Calculated properties

[r²SCAN] PbBiO(PO4) (P-1, no. 2), at 300 K: median heat-carrier MFP = 13 nm, thermal-conductivity-weighted median phonon group velocity = 1.9 km/s, median relaxation time τ of the heat carriers = 6.7 ps
[r²SCAN] La3SbO7 (Cmcm, no. 63), at 300 K: lattice thermal conductivity along the a axis = 2.3 W m-1 K-1, phonon thermal conductivity along b = 2.6 W m-1 K-1, κL,c = 3.9 W m-1 K-1
[r²SCAN] TiPt5Ga (P4/mmm, no. 123): temperature coefficient of resistivity at room temperature = 0.35 % per K, electrical resistivity at 77 K = 2.4 micro-ohm cm, ρ_wire (8 nm, 300 K, best of three axes) = 28 micro-ohm cm, current-weighted average electron MFP ⟨ℓ⟩ at room temperature = 20 nm, Drude scattering time τ at room temperature = 22 fs, Wiedemann–Franz estimate of κe at room temperature = 56 W m-1 K-1
[r2SCAN+U and HSE06] BaFe2(P2O7)2 (P-1, no. 2): maximum polar LO phonon wavenumber = 1275 cm-1
[r2SCAN+SOC] BaTiSe3 (P63/mmc), electrons (remark: The undoped crystal's own electrons and holes change the coefficient by 10 μV/K or more up to 10²⁰ per cm³ at 300 K, up to 10²¹ at 600 K and up to 10²¹ at 900 K, and the second set's often at heavier doping and lower temperature too. Those values, of which some even have their sign reversed, hang on the overlap, and on giving electrons and holes the same relaxation time. r2SCAN can close a real gap. HSE06 gives these bands no gap): thermoelectric power (TEP) at room temperature with doping of 1e+18 per cubic centimetre = -28 uV/K, thermoelectric power (TEP) at room temperature with doping of 1e+19 per cubic centimetre = -28 uV/K, thermoelectric power (TEP) at room temperature with doping of 1e+20 per cubic centimetre = -29 uV/K, thermoelectric power (TEP) at room temperature with doping of 1e+21 per cubic centimetre = -15 uV/K
[r2SCAN+SOC] Zn3TeS2 (Cc, no. 9), holes in the valence band: thermoelectric power (TEP) at room temperature with doping of 1e+18 per cubic centimetre = 464 uV/K, thermoelectric power (TEP) at room temperature with doping of 1e+19 per cubic centimetre = 274 uV/K, thermoelectric power (TEP) at room temperature with doping of 1e+20 per cubic centimetre = 128 uV/K, thermoelectric power (TEP) at room temperature with doping of 1e+21 per cubic centimetre = 48 uV/K
[r²SCAN] La2ZrN2S2 (I4/mmm, no. 139) (remark: has imaginary modes; without LO-TO splitting): ω_max(Γ) = 551 cm-1
[r2SCAN+U] La2NiTiO6 (P21/c): Δa/a0 in percent at a ΔV/V0 of 1% = 0.24, percent change in lattice parameter b per 1% change in volume = 0.44, per cent change in c-axis length for a unit-cell volume change of 1 per cent = 0.29
[r²SCAN] ZrTi2O6 (P1): refractive index for light polarized at θ = 89° from z and φ = −90° from x = 2.310, refractive index for light polarized at θ = 9° from z and φ = 8° from x = 2.471, refractive index for light polarized at θ = 81° from z and φ = 180° from x = 2.506
[r²SCAN] monoclinic Zn3(BO3)2 (remark: without LO-TO splitting): ω_max(Γ) = 1385 cm-1
[r2SCAN+rVV10] AuS (C2/m, no. 12), at 600 K: median heat-carrier MFP = 20 nm, thermal-conductivity-weighted median phonon group velocity = 2.1 km/s, median relaxation time τ of the heat carriers = 9.5 ps
[r²SCAN] Tm2AlSi2 (Immm, no. 71): plasma energy ħω_p along a = 3.9 eV, ħω_p,b = 5.5 eV, c-axis plasma frequency = 3.2 eV
[r2SCAN+rVV10] HgZnSe2 (Pmn21, no. 31) (remark: without LO-TO splitting): ω_max(Γ) = 217 cm-1
[r2SCAN+U] CaNiP2O7 (P-1, no. 2): vibrational contribution to the free energy at 50 K = 91 meV per atom, vibrational contribution to the free energy at 100 K = 90 meV per atom, vibrational contribution to the free energy at 200 K = 82 meV per atom, vibrational contribution to the free energy at 298 K = 69 meV per atom, vibrational contribution to the free energy at 600 K = -5 meV per atom, vibrational contribution to the free energy at 1000 K = -153 meV per atom
[r2SCAN+rVV10] MgHgSn2As4 (I-4, no. 82), at 300 K: cutoff frequency for 50% of the phonon heat transport = 21 cm-1, cutoff frequency for 90% of the phonon heat transport = 86 cm-1
[HSE06] Mn2AlCr3Se8 (R-3m, no. 166): high-frequency dielectric constant = 8.25, refractive index n = 2.87, birefringence Δn = 0.067, below-gap reflectance = 0.234, αel = 51.2 Å³ per formula unit
[r2SCAN+U] NaBaCe2(CO3)4F (P63/mmc): max. phonon frequency = 1553 cm-1, zone-center wavenumber νLO of the highest longitudinal mode = 1553 cm-1, DOS-weighted average phonon frequency ωav = 511 cm-1, Debye temperature from the mean phonon frequency = 980 K, maximum phonon gap = 303 cm-1, energy of zero-point lattice vibrations = 95.0 meV per atom
[HSE06+SOC] MgSiP2 (Pna21, no. 33), holes in the valence band: peak relaxation-time-normalized power factor at room temperature = 11 ×10¹⁰ W/(m K² s), peak relaxation-time-normalized power factor at 600 K = 28 ×10¹⁰ W/(m K² s), peak relaxation-time-normalized power factor at 900 K = 40 ×10¹⁰ W/(m K² s)
[r²SCAN] LaCuZnP2 (P3m1, no. 156): shortest Zn–P bond length = 2.40 angstrom, shortest Cu–P bond length = 2.43 angstrom, shortest La–P bond length = 2.91 angstrom
[r2SCAN+U] ZnMnF6 (P-31c, no. 163), at 300 K: lattice thermal conductivity along the a axis = 4.4 W m-1 K-1, phonon thermal conductivity along b = 4.4 W m-1 K-1, κL,c = 5.9 W m-1 K-1
[r²SCAN] Ni2ZrSb (P63/mmc, no. 194): per-axis rms displacement of Ni atoms from equilibrium at 0 K = 0.045 angstrom, per-axis rms displacement of Zr atoms from equilibrium at 0 K = 0.036 angstrom, per-axis rms displacement of Sb atoms from equilibrium at 0 K = 0.034 angstrom
[HSE06+SOC] PdGeS (Pca21, no. 29), holes in the valence band: thermoelectric power (TEP) at 600 K with doping of 1e+18 per cubic centimetre = 244 uV/K, thermoelectric power (TEP) at 600 K with doping of 1e+19 per cubic centimetre = 400 uV/K, thermoelectric power (TEP) at 600 K with doping of 1e+20 per cubic centimetre = 221 uV/K, thermoelectric power (TEP) at 600 K with doping of 1e+21 per cubic centimetre = 104 uV/K
[r2SCAN+rVV10] YZnInSe3 (Cmcm, no. 63): V/N = 26 Å³ per atom
[PBEsol on HSE06 bands+SOC] wurtzite BP, holes in the valence band: μ_drift (300 K) = 2000 cm²/(V s), weighted carrier mobility at room temperature = 710 cm²/(V s), diffusion coefficient D at room temperature = 52 cm²/s, momentum relaxation time at room temperature = 520 fs, acoustic-phonon resistivity share ρac/ρ to the nearest 5% = 45, 300 K effective mass for conductivity calculations = 0.45 m_e